DFT results

r2SCAN gives V2IrC (P6_3/mmc) a unscreened plasma energy of free electrons of 4.81 eV, a least unscreened plasma energy over polarisations of 3.93 eV, a lowest plasmon of 12.38 eV, a plasmonic quality −ε1/ε2 at 633 nm of 0.12, a sunlight absorbed by an opaque piece of 34 % and a daylight through a 10 nm film of 11 %.

r2SCAN gives BaSr6Mg6 (Immm) a unscreened plasma energy of free electrons of 2.90 eV, a least unscreened plasma energy over polarisations of 2.78 eV, a lowest plasmon of 8.45 eV, a plasmonic quality −ε1/ε2 at 633 nm of 1.3, a sunlight absorbed by an opaque piece of 27 % and a daylight through a 10 nm film of 52 %.

r2SCAN predicts that Ru5Si3 (Pbam) has a unscreened plasma energy of free electrons of 3.05 eV, a least unscreened plasma energy over polarisations of 2.40 eV, a sunlight absorbed by an opaque piece of 41 %, a daylight through a 10 nm film of 18 %, a width of hyperbolic range of 0.00 eV and a mean interband ε2 from 800 to 2500 nm of 43.

r2SCAN gives ordered Ba0.5Ca0.5Au (P4/mmm) a unscreened plasma energy of free electrons of 4.83 eV, a lowest plasmon of 10.07 eV, a plasmonic quality −ε1/ε2 at 633 nm of 0.64, a sunlight absorbed by an opaque piece of 41 %, a daylight through a 10 nm film of 63 % and a width of hyperbolic range of 0.00 eV.

r2SCAN gives BaCa2Au4 (Immm) a unscreened plasma energy of free electrons of 3.68 eV, a least unscreened plasma energy over polarisations of 3.17 eV, a lowest plasmon of 9.24 eV, a plasmonic quality −ε1/ε2 at 633 nm of 0.24, a sunlight absorbed by an opaque piece of 45 % and a daylight through a 10 nm film of 36 %.

r2SCAN predicts that KYB12 (Fm-3m) has a unscreened plasma energy of free electrons of 1.70 eV, a lowest plasmon of 0.55 eV, an interband onset of 2.01 eV, a width of clear window above plasmon of 1.46 eV, a sunlight absorbed by an opaque piece of 72 % and a daylight through a 10 nm film of 51 %.

r2SCAN gives AgAu4Zn15 (P4/mmm) a unscreened plasma energy of free electrons of 8.35 eV, a least unscreened plasma energy over polarisations of 8.13 eV, a lowest plasmon of 11.50 eV, a plasmonic quality −ε1/ε2 at 633 nm of 1.8, a sunlight absorbed by an opaque piece of 16 % and a daylight through a 10 nm film of 20 %.

r2SCAN predicts that Mg8NiIn2 (Immm) has a unscreened plasma energy of free electrons of 5.40 eV, a least unscreened plasma energy over polarisations of 5.24 eV, a lowest plasmon of 11.52 eV, a plasmonic quality −ε1/ε2 at 633 nm of 0.58, a sunlight absorbed by an opaque piece of 28 % and a daylight through a 10 nm film of 13 %.

r2SCAN predicts that Ba2Mg2Pd (C2/c) has a unscreened plasma energy of free electrons of 2.18 eV, a least unscreened plasma energy over polarisations of 1.98 eV, a lowest plasmon of 7.65 eV, a plasmonic quality −ε1/ε2 at 633 nm of 0.45, a sunlight absorbed by an opaque piece of 40 % and a daylight through a 10 nm film of 37 %.

r2SCAN gives ZrNiAl2 (R-3m) a unscreened plasma energy of free electrons of 3.27 eV, a least unscreened plasma energy over polarisations of 3.20 eV, a lowest plasmon of 16.98 eV, a sunlight absorbed by an opaque piece of 46 %, a daylight through a 10 nm film of 23 % and a width of hyperbolic range of 0.00 eV.

r2SCAN gives La2PdZn4Ge3 (P-4m2) a unscreened plasma energy of free electrons of 3.50 eV, a least unscreened plasma energy over polarisations of 2.28 eV, a lowest plasmon of 13.45 eV, a sunlight absorbed by an opaque piece of 45 %, a daylight through a 10 nm film of 19 % and a width of hyperbolic range of 0.00 eV.

r2SCAN gives ScZrRhPd (F-43m) a unscreened plasma energy of free electrons of 5.47 eV, a lowest plasmon of 11.11 eV, a plasmonic quality −ε1/ε2 at 633 nm of 0.54, a sunlight absorbed by an opaque piece of 40 %, a daylight through a 10 nm film of 48 % and a mean interband ε2 from 800 to 2500 nm of 27.

r2SCAN predicts that YSc2P3 (P-3m1) has a unscreened plasma energy of free electrons of 2.42 eV, a lowest plasmon of 0.60 eV, a width of clear window above plasmon of 0.27 eV, a sunlight absorbed by an opaque piece of 60 %, a daylight through a 10 nm film of 35 % and a width of hyperbolic range of 0.00 eV.

r2SCAN gives Ca2PdAuAs2 (P-6m2) a unscreened plasma energy of free electrons of 3.91 eV, a least unscreened plasma energy over polarisations of 0.54 eV, a lowest plasmon of 13.19 eV, an interband onset of 0.55 eV, a sunlight absorbed by an opaque piece of 55 % and a daylight through a 10 nm film of 36 %.

r2SCAN predicts that Ca2Zn16Al (R3m) has a unscreened plasma energy of free electrons of 4.49 eV, a least unscreened plasma energy over polarisations of 4.16 eV, a lowest plasmon of 12.01 eV, a plasmonic quality −ε1/ε2 at 633 nm of 0.20, a sunlight absorbed by an opaque piece of 28 % and a daylight through a 10 nm film of 11 %.

r2SCAN gives MgGa2Al2 (I4/mmm) a unscreened plasma energy of free electrons of 6.49 eV, a least unscreened plasma energy over polarisations of 4.93 eV, a lowest plasmon of 14.14 eV, a sunlight absorbed by an opaque piece of 35 %, a daylight through a 10 nm film of 5 % and a width of hyperbolic range of 0.00 eV.